PBEsol predicts that Cs2NiO2 in I4/mmm (-0.8% biaxial strain in the (001) plane) (remark: doubtful) has a hole conductivity effective mass (directional harmonic mean) of 2.666 m_0.

PBEsol predicts that orthorhombic Ba2SiO4 in Pnma (+0.75% biaxial strain in the (010) plane) (remark: doubtful) has a hole conductivity effective mass (directional harmonic mean) of 3.070 m_0.

rev-vdW-DF2 gives Ge8S3Se4Te in Pm ([001], [010] shear strain component = +4.5%) a hole conductivity effective mass (directional harmonic mean) of 0.487 m_0, a strain energy E_s of 1.839 meV per atom and a τ of 0.556 GPa.

PBEsol gives Pb3ZnS3Se in Pm a hole conductivity effective mass (directional harmonic mean) of 0.616 m_0.